Compound & Symmetry & Theory & Volume [Å³ per atom] \\
\hline
Pd3In2Sb & Cmcm & r2SCAN meta-GGA & 20.2 \\